First-principles data

ferroelectric orthorhombic hafnia, W(Hf) center, charge -3, spin 1/2, about C1 symmetry, nucleus: Hf with 7 O at 2.06 to 2.20 Å, 3.48 Å from the atom with the most spin by HSE06 (remark: hardly checked against measurements for such a metal; the electron may be partly the host's own; the isotropic part lacks core polarization) => isotropic ¹⁷⁷Hf hyperfine coupling a 12.3 MHz, axial ¹⁷⁷Hf hyperfine coupling b (A∥ = a + 2b) 0.39 MHz
a-In-Zn-O (cation ratio In:Zn = 1:2), O atom (bonded to 1 In and 3 Zn; 3.23 Å from the defect) at an O vacancy with one H 2.6 Å away (charge -1; as H on metal; the missing O was bonded to 2 In and 1 Zn; the metals nearest to the vacant site are Zn at 1.7 Å, In at 1.7 Å, In at 1.9 Å, In at 3.2 Å and Zn at 3.7 Å) by LAK on r2SCAN geometries (remark: such values missed their lab check; a learned potential made the glass; metals trap two of the electrons, and in HSE06 such forms are almost never as stable as charge +1) => quadrupole coupling C_Q of ¹⁷O 2.23 MHz
otherwise H-covered Si(001) with a (2×1) reconstruction, reaction GeH3C4H9(g) → GeH2C4H9* + H* (dissociative adsorption) at neighbouring atoms of two dimers in one row (bare Si and bare Si), 2.36 nm² surface cell by r2SCAN+rVV10 => length of the new Ge-Si bond in the product 2.39 Å, length of the new H-Si bond in the product 1.49 Å
IGZO (P2/m), W(In)-Zn(Ga), cation-ordered structure, In site coordinated by 6 O, average distance 2.19 Å, total magnetic moment 0 μB for q = +2 and 1 μB for q = +1 by r²SCAN (remark: from an extrapolated curve; such values missed their lab check) => relaxation energy (charge +1, from the geometry of charge +2) 0.93 eV, Huang Rhys factor (charge +1, from the geometry of charge +2) 44
reaction Ti(N(CH3)2)4* → Ti(CH3NCH2)(N(CH3)2)3* + H* on Si/Ti-terminated Ti5Si3(0001) by rev-vdW-DF2 (remark: this method missed its lab check; the program warned about an electronic state) => activation barrier from the adsorbed reactant 0.59 eV, energy of the transition state relative to the gas-phase reactant -2.69 eV
Mg replacing Al at the coincidence interface of RuAl(110) with O-terminated α-quartz SiO2(0001), one impurity atom per 1.26 nm², near-coincidence match of 10:6 surface cells, in-plane rotation 0°, misfit accommodated by straining SiO2 1.1% and -1% by RPBE (remark: the same calculation in r2SCAN missed its lab check; an idealized interface, with no sites tried inside the SiO2; the partner has distorted; the host has moments that may be an artifact; the interface was relaxed in a higher electronic state; the conductor would break within itself first; the fracture surfaces are metastable; the bare oxygen-rich face may have a lower form) => Rice-Wang change in the work of separation per solute atom (negative if embrittling) (solute on the RuAl fracture surface) 0.32 eV
4H-silicon carbide, Ca(C) center, 4H stacking, hexagonal C position, Q = +2, Ca relaxed off-centre, free-carrier scattering not included, N_def = 1·10²⁰ cm⁻³, orientation-averaged by PBEsol (partly with r2SCAN force constants) + T-matrix and Boltzmann transport (remark: the same calculation in r2SCAN missed its lab check on dopants that give free carriers; the defect's scattering is probably a little low; may not be converged in the phonon mesh; rough, as its electronic state depends on the k-points) => lattice thermal conductivity at 300 K (free paths limited by boundaries to 20 nm) 21.3 W/(m K), lattice thermal conductivity at 300 K (free paths limited by boundaries to 100 nm) 39.7 W/(m K), lattice thermal conductivity at 300 K (free paths limited by boundaries to 1000 nm) 62.1 W/(m K)
V_O near the a-HfO2/a-Al2O3 interface, 0.9 angstroms inside the HfO2 (amorphous) from interface 1 by HSE06 (remark: one site in one model; the defect moves or rebonds away from this site; a lower structure may be missing; this method missed its lab check) => transition level above valence band of amorphous HfO2 (+2/0) 4.04 eV
α-aluminum oxide, N(O) center, total magnetization (μB): 0 for q = +1, 1 for q = 0 by HSE06 (remark: the spin is unsure; a lower electronic state was found; one vibration describes it poorly; from an extrapolated curve; such barriers missed their lab check, and real ones can be far lower) => classical capture barrier from the configuration-coordinate curves (electron capture at charge +1) 0.22 eV
interstitial H in amorphous Ga-Sn oxide (Ga:Sn = 1:1), mean over sites, Fermi level at the conduction band minimum, against ½H2 by HISS (remark: a learned potential made the glass; not checked against measurements) => formation energy (charge +1) -0.59 eV, formation energy (charge -1, counting only the hydride at -1) 0.73 eV
sphalerite-type Al0.75Sc0.25N with 8.33% Ti occupancy of the cation sites and 8.33% C occupancy of the anion sites, unstressed, disorder represented by a single Al32Sc12Ti4C4N44 quasirandom cell by r²SCAN (remark: not checked against measurements) => lattice constant a 4.530 Å
ferroelectric o-phase (Pca21) Hf0.5Zr0.5O2 (001) layer between two grounded W (110) contacts, 8 cation planes thick, ordered alloy, bcc W strained to fit the film, abrupt single-domain model, polarization counted from cubic fluorite, with Hf in place of all the outermost cations at its top interface, polarized away from the top interface by LDA on r2SCAN+rVV10 geometries (remark: not checked against measurements) => out-of-plane electric field in the film (negative if it opposes the polarization) 3.0 MV/cm
β-Si3N4 (0001) facet functionalized with OH at 6.0/nm² and NH at 6.0/nm², B atom (bonded to 3 Cl, and to O of the surface) of intact adsorbed BCl3, at a coverage of 0.67/nm² by r2SCAN ΔSCF on r2SCAN+rVV10 geometries (remark: its lab check passed, but had no case like this; the surface is metastable, as it has a lower form; a bond of the surface opens) => core-level B 1s binding energy (from the vacuum level of the adsorbate-free surface, calibrated to one measured line) 198.10 eV
fluorinated (111) facet of bixbyite In2O3 carrying 3.4 F per square nanometre, ligand transfer F* + GaCl3 → Cl* + GaFCl2, which hands Cl to a top In atom (originally bonded to 3 O and 3 F), 1.78 nm² surface cell by r2SCAN+rVV10 (remark: this method missed its lab check on barriers; a higher saddle may lie on the way) => transition-state energy (relative to the separated reactants) -0.91 eV, reverse barrier (from the adsorbed products) 1.48 eV
amorphous Si52N56H16 (a model of Si-rich SiN:H at 13 at.% H concentration), one NH3 molecule, at one cell's bottleneck, in a ring of 10 Si and 6 N atoms, centred 1.33 Å from the nearest atom of the undisturbed glass, closest contact H to H 1.65 Å by r2SCAN on r2SCAN+rVV10 geometries (remark: not checked against measurements; the glass is a bond-switching model; for the intact gas, which may also react with the glass; a lower path may be missing) => barrier to permeation (highest point of the easiest path through the glass, relative to the free gas) 2.08 eV, barrier to diffusion (highest point of the easiest path through the glass, relative to the lowest site) 2.25 eV
NO adsorbed on Al/Cu-terminated θ-CuAl2(101) by detailed balance with unit sticking on optB88-vdW//rev-vdW-DF2 (remark: the same calculation in rev-vdW-DF2 missed its lab check on binding energies) => log10 of the desorption rate constant in s⁻¹ (200 °C) -17.0, log10 of the desorption rate constant in s⁻¹ (300 °C) -11.1, log10 of the desorption rate constant in s⁻¹ (400 °C) -6.9